Simulation summary

trigonal CrPbIO6 (space group No. 149)
functional: r2SCAN
minimum iodine–oxygen bond distance d_min: 1.90 Å
minimum chromium–oxygen bond distance d_min: 1.98 Å
minimum lead–oxygen bond distance d_min: 2.55 Å

trigonal GdCs3Sb2O6 (space group No. 164)
functional: r2SCAN
fully spin-polarised energy range at the top of the valence band: 0.19 eV
absolute difference between majority- and minority-spin CBM energies: 0.03 eV

BiAsTe3 (space group P21/m)
functional: r2SCAN+rVV10
electron effective mass along b: 0.17 m₀
m_e* at 35° from the ab-plane normal: 0.17 m₀
electron effective mass m_e* at 35° from a: 0.92 m₀

La2AuAl (space group P4/mmm)
functional: r2SCAN
bulk elastic modulus: 59 GPa

C12H14N4O6Zn (space group P-1)
functional: r2SCAN+rVV10
VB1–VB2 splitting: 0.24 eV

monoclinic Sc8As4Se3 (space group No. 12)
functional: r2SCAN
remark: metallic, and in good metals electrons carry most of the heat
B/G: 1.52
speed of sound (longitudinal): 5.74 km s⁻¹
transverse sound velocity: 3.40 km s⁻¹
mean sound velocity v_m: 3.76 km s⁻¹
T_Debye: 404 K
κ_ph,min: 0.91 W/(m K)

triclinic magnesium nickel cobalt oxide MgNiCo2O6 (space group No. 2)
functional: r2SCAN+U
E_hull: 133 meV/atom
ρ: 4.86 g/cm³

hexagonal yttrium rhodium gallium germanide Y3RhGa3Ge2 (space group No. 189)
functional: r2SCAN
density of states at the Fermi level: 0.25 per eV per atom

ScNi2B2C (space group I4/mmm)
functional: r2SCAN
Sc 3d PDOS at E_F (states/eV/Sc atom): 0.68
Ni 3d PDOS at E_F (states/eV/Ni atom): 0.72
B 2p PDOS at E_F (states/eV/B atom): 0.25
C 2p PDOS at E_F (states/eV/C atom): 0.11

tetragonal intermetallic LaMg2In (space group No. 123)
functional: r2SCAN
real part of the dielectric function at 633 nm: -10
imaginary part of the dielectric function at 633 nm: 23

hexagonal scandium zinc silicide ScZnSi (space group No. 194)
functional: r2SCAN
dip position in the reflection spectrum: 400 nm
R_min at the reflectivity dip: 45 %

HfRu2RhB (space group P4/mmm)
functional: r2SCAN
worst-axis ρ_0λ: 21.8 ×10⁻¹⁶ Ω m²

tetragonal magnesium silver germanide Mg5Ag4Ge (space group No. 123)
functional: r2SCAN
remark: metallic, and in good metals electrons carry most of the heat
B/G: 2.63
speed of sound (longitudinal): 4.24 km s⁻¹
transverse sound velocity: 2.13 km s⁻¹
mean sound velocity v_m: 2.39 km s⁻¹
T_Debye: 271 K
κ_ph,min: 0.68 W/(m K)

rhombohedral dizirconium carbide (space group No. 166)
functional: r2SCAN
electric field gradient (EFG) V_zz at zirconium nuclei: 1.33 ×10²¹ V/m²
quadrupole asymmetry parameter for zirconium: 0.00
abs(C_Q) for Zr: 5.67 MHz
highest pure quadrupole resonance frequency of zirconium: 1.70 MHz
electric field gradient (EFG) V_zz at carbon nuclei: 0.51 ×10²¹ V/m²
quadrupole asymmetry parameter for carbon: 0.00

K3BeZr6Cl15 (space group C2/c)
functional: r2SCAN+rVV10 shifted to the HSE06 gap
calculated absorption onset relative to the band gap: 0.06 eV
energy at which direct absorption first reaches 10 per micrometre: 2.66 eV
direct absorption coefficient at 589 nm: 0.055 per μm
η_max of an ideal 0.5 μm thick solar cell (direct transitions only): 19.8 %

AlB2-type Ga2Ba
functional: r2SCAN
mean Bader effective charge Q_B of Ba: 1.24 e
mean Bader effective charge Q_B of Ga: -0.62 e

monoclinic intermetallic Zr4Ni2Al5 (space group No. 10)
functional: r2SCAN
free-carrier plasma frequency: 3.11 eV
√⟨v_F²⟩: 3.71 ×10⁵ m/s
resistivity–mean free path product (ρλ): 20.4 ×10⁻¹⁶ Ω m²
minimum unscreened plasma frequency: 2.41 eV
maximum plasma frequency: 3.75 eV
figure of merit ρλ along the optimal transport axis: 14.9 ×10⁻¹⁶ Ω m²

orthorhombic PuRbSbO6 (space group No. 74)
functional: r2SCAN
abs(C_Q) for Sb: 68.2 MHz
highest pure quadrupole resonance frequency of antimony: 20.3 MHz

monoclinic lanthanum aluminum iodide La3Al2I2 (space group No. 12)
functional: r2SCAN+rVV10
mean Bader basin volume V_Bader of La: 27.3 Å^3
mean Bader basin volume V_Bader of Al: 28.1 Å^3
mean Bader basin volume V_Bader of I: 44.5 Å^3

tetragonal iron aluminum silicide Fe2AlSi (space group No. 123)
functional: r2SCAN
dip position in the reflection spectrum: 420 nm
R_min at the reflectivity dip: 40 %

orthorhombic calcium yttrium silicide CaYSi4 (space group No. 71)
functional: r2SCAN
interband contribution to ε_2 at 3 eV: 9.3
interband contribution to ε_2 at 5 eV: 9.2

fcc protactinium
functional: r2SCAN
rigidity modulus: 33.9 GPa
Young's modulus: 91.3 GPa
Poisson coefficient: 0.35
ρ: 15.3 g/cm³
bulk modulus B: 98.5 GPa
universal anisotropy: 13
experimental value: Pa (Pa-I, body-centered tetragonal, I4/mmm): bulk modulus = 118 GPa (298 K, isothermal, Birch-Murnaghan fit, high-pressure X-ray diffraction); Pa (α, I4/mmm): density = 15.37 g/cm³ (298 K)

Cu2AlBSe4 (space group I-4)
functional: r2SCAN shifted to the HSE06 gap
n_⊥c (λ = 589 nm): 2.86
n_c(589 nm): 2.85

Ba2ThPuS6 (space group P21/c)
functional: r2SCAN+rVV10 shifted to the HSE06 gap
refractive index n at 21° from [100] (λ = 589 nm): 2.63
RI at 589 nm (56° from the c axis): 2.71
RI at 589 nm (along b): 2.77

orthorhombic calcium nickel phosphide Ca3Ni2P3 (space group No. 63)
functional: r2SCAN
reflectivity at 450 nm: 26 %
reflectivity at 550 nm: 29 %
reflectivity at 633 nm: 32 %
reflectivity at 650 nm: 33 %

orthorhombic intermetallic SrLa7 (space group No. 71)
functional: r2SCAN
mean Bader basin volume V_Bader of Sr: 27.9 Å^3
mean Bader basin volume V_Bader of La: 42.6 Å^3

tetragonal Bi4Ba8H2O (space group No. 139)
functional: r2SCAN+rVV10
B/G: 1.59
speed of sound (longitudinal): 3.19 km s⁻¹
transverse sound velocity: 1.86 km s⁻¹
mean sound velocity v_m: 2.07 km s⁻¹
T_Debye: 188 K
κ_ph,min: 0.36 W/(m K)

tetragonal intermetallic Y2Mg2Fe (space group No. 139)
functional: r2SCAN
net spin moment: 0.00 μB per atom

CsNaO (space group P4/nmm)
functional: r2SCAN + spin-orbit coupling
valence-band spin splitting: 0.00 meV
spin-splitting coefficient α_VB: 0.00 eV Å
conduction-band spin splitting: 0.00 meV
conduction band spin splitting parameter α_c: 0.00 eV Å

cubic intermetallic TaW2Cr (space group No. 216)
functional: r2SCAN
ΔH_f: 0.05 eV/atom

K3Ce2EuO6 (space group C2/m)
functional: r2SCAN+U
mean Bader effective charge Q_B of K: 0.81 e
mean Bader effective charge Q_B of Ce: 2.11 e
mean Bader effective charge Q_B of Eu: 1.79 e
mean Bader effective charge Q_B of O: -1.41 e

tetragonal intermetallic Y2ScCu3Ga4 (space group No. 115)
functional: r2SCAN
interband contribution to ε_2 at 0.5 eV: 67
interband contribution to ε_2 at 0.75 eV: 38
interband contribution to ε_2 at 1 eV: 32
interband contribution to ε_2 at 1.25 eV: 32
interband contribution to ε_2 at 1.5 eV: 27
interband contribution to ε_2 at 2 eV: 19